First-principles data

optB88-vdW//rev-vdW-DF2 run on the reaction Ru(C6H6)(chd)* → Ru(chd)* + C6H6* on Ru(10-15), chd: 1,3-cyclohexadiene (remark: the same calculation in rev-vdW-DF2 missed its lab check; an adsorbate's ring lies on the surface, and has nearly left its metal; no saddle, as the path falls straight to the products) finished: activation energy along the proposed path, from the adsorbed reactant = 0.00 eV
harmonic transition-state theory on optB88-vdW//rev-vdW-DF2 run on cyclo[CH(SiH2)CHCHCHCH]* → Cp(ads) + SiH2* on the Si-terminated (110) surface of Mo5Si3 (remark: the same calculation in rev-vdW-DF2 missed its lab check on barriers) finished: log10 of the rate constant of the forward reaction in s⁻¹ at 200 °C = 3.1, log10 of the rate constant of the forward reaction in s⁻¹ at 300 °C = 5.0, log10 of the rate constant of the forward reaction in s⁻¹ at 400 °C = 6.3, log10(k_rev/s⁻¹) at 300 °C, per site at unit coverages = 8.3
HSE06 ΔSCF on r2SCAN+rVV10 geometries run on α-Al2O3(0001) chlorinated to 5.1 terminal Cl and 5.1 bridging OH per nm², surface Al atom (bonded to 3 O, and to N of the adsorbate; 2.2 Å below the adsorbate-free surface's top heavy atom) beside the adsorbed product of the step O-H* + SiH(NMe2)3 → O-SiH(NMe2)2* + HNMe2, coverage = 0.73/nm2 (remark: its lab check passed, but had no case like this; the product may have lower forms) finished: Al 2p3/2 CLS relative to the substrate component = -0.02 eV
LAK ΔSCF on r2SCAN geometries run on a-InZnO (In:Zn = 2:1), In atom (with a share of the trapped electrons; neighbours O at 2.11, 2.12, 2.18 and 2.28 Å; nearest metal Zn at 3.07 Å; 2.79 Å from the defect) at interstitial H (charge -1; as a hydroxyl; nearest metals Zn at 2.4 Å, Zn at 2.7 Å, Zn at 2.7 Å, In at 2.8 Å and In at 2.9 Å) (remark: not checked against measurements; a learned potential made the glass; it may ionize in a larger cell; metals trap two of the electrons, and in HSE06 such forms are almost never as stable as charge +1; includes a lasting rearrangement of the glass; without the cell's charged background, about 0.2 eV higher per unit of positive charge) finished: ΔEB(In 3d) with respect to the pristine-film In average = -0.31 eV
HSE06 ΔSCF on r2SCAN+rVV10 geometries run on clean monoclinic ZrO2(001) slab, surface Zr atom (bonded to 6 O; 0.9 Å below the adsorbate-free surface's top heavy atom) beside reacted SiMe3Cl (split into C3H9Si (on O) and Cl (on Zr)), coverage = 0.93/nm2 (remark: its lab check passed, but had no case like this; the surface is metastable, as it has a lower form; other products may be lower; less sure for a transition metal in a compound) finished: Zr 3d5/2 CLS relative to the substrate component = 0.01 eV
G0W0@ωB97X-D3(BJ)//ωB97X-D3(BJ) run on gaseous TaCl4(O2CH), name: tetrachloro(formato)tantalum (remark: not checked against measurements) finished: IE of occupied level 7, numbered from the top with degenerate levels merged = 13.3 eV, IE of occupied level 8, numbered from the top with degenerate levels merged = 13.4 eV, IE of occupied level 9, numbered from the top with degenerate levels merged = 13.4 eV, IE of occupied level 10, numbered from the top with degenerate levels merged = 14.0 eV, IE of occupied level 11, numbered from the top with degenerate levels merged = 14.3 eV, IE of occupied level 12, numbered from the top with degenerate levels merged = 14.4 eV
DFT (r2SCAN) run on amorphous oxide with a metal composition of In:Ga:Zn = 4:2:3, O atom (bonded to 2 In and 1 Ga; 2.91 Å from the defect) at an O vacancy with one H 2.2 Å away (charge -1; as H on metal; the missing O was bonded to 2 In and 2 Ga; the metals nearest to the vacant site are In at 1.5 Å, Zn at 1.7 Å, In at 2.3 Å, Ga at 2.8 Å and Ga at 3.7 Å) (remark: such values missed their lab check; a learned potential made the glass; metals trap two of the electrons, and in HSE06 such forms are almost never as stable as charge +1) finished: ¹⁷O quadrupolar coupling constant C_Q = 4.76 MHz, asymmetry parameter of the nuclear quadrupole interaction = 0.32
one-shot HSE06 on r2SCAN+rVV10 orbitals and geometries run on freestanding ZrO2 membrane with (-111) faces and 6 cation layers, derived from the monoclinic P21/c polymorph, 2 H2O per side, doping 1 Sr_Zr and 1 V_O per 44 Å² cell, dopants in the cation layer under the surface one (remark: the same calculation in r2SCAN+rVV10 missed its lab check) finished: Sr segregation energy relative to the central layer of the film, negative for favorable segregation = -0.228 eV per Sr
optB88-vdW//rev-vdW-DF2 run on N2H4* → NH2NH* + H* on Rh(111) already carrying 3.0 × 10¹⁴ PF3/cm², surface cell area 1.01 nm² (remark: the same calculation in rev-vdW-DF2 missed its lab check on clean surfaces' barriers) finished: Ea from the adsorbed reactant = 1.00 eV, reverse barrier height, Eb,rev, from products at infinite separation on the surface = 1.20 eV, difference in gas-referenced transition-state energy between the covered and clean surfaces (covered − clean) = -0.15 eV
DFT (r2SCAN) run on IGZO in P2/m, W_{In}–O_{i}, cation-ordered structure, In site coordinated by 6 O, average distance 2.19 Å, total magnetic moment 1 μB for q = +2 and 0 μB for q = +1, metastable configuration for q = +2 (remark: one charge is never the lowest (negative U); one charge would lose its carrier to a band; such barriers missed their lab check, and real ones can be far lower) finished: classical barrier to electron trapping by the defect in charge state +2, from configuration-coordinate curves = 0.07 eV, classical activation energy for hole capture at charge +1, from the CC diagram = 0.50 eV
hybrid DFT (HSE06) run on silicon, Bi_{Si}–Zn_{Si}, charge 0, spin 1/2, about Cs symmetry, nucleus: Si with 1 Zn at 2.33 Å and 3 Si at 2.33 to 2.35 Å, 4.03 Å from the atom with the most spin, mean of 2 alike (remark: probably depends on the cell's size; rough, as it's sensitive to the k-mesh; the isotropic part lacks core polarization) finished: weakest principal silicon-29 hyperfine coupling = -1.32 MHz, median-magnitude eigenvalue of A(²⁹Si) = -2.14 MHz, ²⁹Si HF tensor principal value Aii (largest in magnitude) = -19.0 MHz
rev-vdW-DF2 + harmonic transition-state theory run on outward diffusion of N at the Si/Ti-terminated TiSi(210) surface, axes b < c < a, the most weakly bound atom of an adsorbed layer of 5.1 N atoms/nm² (5 per cell), with the others left on the surface, from its most stable site 2.15 to 4.3 Å deep to that up to 2.15 Å deep (remark: not checked against measurements) finished: base-10 logarithm of the rate constant in s⁻¹ at 200 °C = 1.0, base-10 logarithm of the rate constant in s⁻¹ at 300 °C = 3.0, base-10 logarithm of the rate constant in s⁻¹ at 400 °C = 4.5